When GeO (space group P4/nmm, #129) (P = 1.5 GPa) is calculated with r2SCAN+rVV10, the wavenumber of the lowest-lying optical phonon at the Brillouin zone centre (negative if imaginary) is 131.2 cm-1.
We ran SevenNet-0 (machine-learned potential) on barium zirconium lead oxide (Ba2ZrPbO6) (space group P4/mmm, #123) and found that its wavenumber of the lowest-lying optical phonon at the Brillouin zone centre (negative if imaginary) is -72.03 cm-1.